GGA-PBEsol gives a sheet of Ti2SSe3 (-1.5% uniaxial strain in its plane, at right angles to a shortest lattice vector) a work function of 5.3 eV.
GGA-PBEsol predicts that a sheet of ScVTe₁₀ (under an in-plane biaxial strain of +1.6%) (remark: doubtful) has a work function of 4.9 eV.
GGA-PBEsol predicts that a sheet of NiZnPCl (remark: doubtful) has a work function of 4.8 eV.
GGA-PBE gives a sheet of VSSe (remark: doubtful) a work function of 4.9 eV.
GGA-PBE predicts that a sheet of NiTa₂S₄ has a work function of 5.7 eV.
GGA-PBEsol predicts that a sheet of HfTaS2Te2 has a work function of 4.6 eV.
DFT-LDA gives a sheet of NbWTe₄ a work function of 5.2 eV.
HSEsol predicts that a sheet of CrAsSe₄ (under an in-plane biaxial strain of -3%) (remark: doubtful: this k-mesh is coarse for a metal) has a work function of 5.6 eV.
DFT-LDA gives a sheet of Sn2HfTe4Se2 (remark: doubtful) a work function of 5.6 eV.
DFT-LDA gives a sheet of WReS4 a work function of 4.5 eV.
GGA-PBE gives a sheet of TiOCl (under an in-plane biaxial strain of -1.2%) a work function of 5.1 eV.
DFT-LDA predicts that a sheet of CoVS₂Br₂ (under an in-plane biaxial strain of +2.25%) (remark: doubtful) has a work function of 5.2 eV.
GGA-PBEsol predicts that a sheet of WSSe (remark: doubtful) has a work function of 4.8 eV.
optB88-vdW predicts that a sheet of TiSnTaS6 (remark: doubtful) has a work function of 6.0 eV.
TPSS predicts that a sheet of C (under an in-plane biaxial strain of +0.5%) has a work function of 4.2 eV.
GGA-PBE gives a sheet of NbSSe (remark: doubtful) a work function of 6.0 eV.
DFT-LDA predicts that a sheet of ZrSnSe₄ (under an in-plane biaxial strain of +0.8%) has a work function of 6.0 eV.
GGA-PBE predicts that a sheet of NbWSe4 (+1.5% biaxial strain in its plane) has a work function of 5.4 eV.
HSE06 hybrid DFT gives a sheet of Hf4S4Te3Se (on the lattice of Ti4S4Te3Se) (remark: doubtful: this k-mesh is coarse for a metal) a work function of 4.5 eV.
GGA-PBE gives a sheet of InSbTe3 (on the lattice of BiSbTe3) a work function of 5.2 eV.
DFT-LDA gives a sheet of MnTe a work function of 4.3 eV.
GGA-PBEsol gives a sheet of FeTaSe₄ (εxx = +3.6%, other strain components zero, x ∥ shortest lattice vector) a work function of 4.9 eV.
GGA-PBE predicts that a sheet of Ga2STe2 (remark: doubtful) has a work function of 5.5 eV.
GGA-PBEsol predicts that a sheet of MoTe₂ (under an in-plane biaxial strain of -1.5%) has a work function of 4.4 eV.
r2SCAN meta-GGA gives a sheet of AuF₂ a work function of 6.2 eV.
r2SCAN meta-GGA gives a sheet of V₂Te₂P a work function of 4.6 eV.
GGA-PBE gives a sheet of SnZrTe₄ (under an in-plane biaxial strain of +3%) a work function of 5.4 eV.
revPBE predicts that a sheet of TiSe₂ (remark: doubtful) has a work function of 5.3 eV.
DFT-LDA gives a sheet of TaTe₂ a work function of 5.2 eV.
GGA-PBE predicts that a sheet of MoReS4 (+1.6% biaxial strain in its plane) has a work function of 4.4 eV.
GGA-PBE gives a sheet of VOBr (εxx = +4%, other strain components zero, x ∥ shortest lattice vector) a work function of 5.1 eV.
vdW-DF-C09 gives a sheet of TiSSe (remark: doubtful) a work function of 5.5 eV.